Computed values

1. single Re adatom on the Mo(110) surface: RPBE (remark: the same calculation in r2SCAN+rVV10 missed its lab check on metal adatoms) adsorption energy referenced to the isolated gas-phase atom (negative if bound) -5.847 eV